| formula | symmetry | case | functional | result |
|---|---|---|---|---|
| hcp Fe | P63/mmc | - | DFT (PBEsol) | DOS near EF (about ±0.2 eV) 1.202 states/eV per atom; mean magnitude of the group velocity on the Fermi surface 3.758 10⁵ m/s |
| CdZn2Se3 | P3m1 | (11-20) surface plane, film thickness 8.1 Å | HSE06@PBE | calculated Eg 2.71 eV |